Calculated properties

| compound | symmetry | method | remark | total magnetic moment per atom [μ_B/atom] |
|---|---|---|---|---|
| Rh3Os2Ti4Li2 | I4/mmm, no. 139 | r²SCAN+rVV10 | - | 0.00 |
| PbSnO3 | Imma | r²SCAN | - | 0.00 |
| BeCdSi2Se6 | C222, no. 21 | r²SCAN+rVV10 | - | 0.00 |
| Zn2Cu3S4 | Pm, no. 6 | GGA-PBEsol | - | 0.00 |
| Ga5CuZr2 | I4/mmm, no. 139 | r²SCAN | - | 0.00 |
| NaCl-type ScO | - | GGA-PBE | - | 0.00 |
| PbAuCa | Pnma, no. 62 | r²SCAN | - | 0.00 |
| V2IrInO8 | C2/m, no. 12 | r²SCAN | - | 0.00 |
| Pt3LiP | P-62m, no. 189 | r²SCAN | - | 0.00 |
| CuPtCo2 | P4/nmm, no. 129 | r²SCAN | the magnetic order is undecided | 1.06 |
| cubic ZrO2 | - | r²SCAN+rVV10 | - | 0.00 |
| NiAs-type BiPt | - | r²SCAN+rVV10 | - | 0.00 |
| ZnPbLi2O4 | I-42m, no. 121 | r²SCAN+rVV10 | - | 0.00 |
| SnPtHo | P-62m, no. 189 | r²SCAN | 4f moments left out | 0.00 |
| Ga4Ni3 | P4/mmm, no. 123 | GGA-PBE | - | 0.00 |
| Na2Th5(CN2)2N6 | P-3m1 | r²SCAN | - | 0.00 |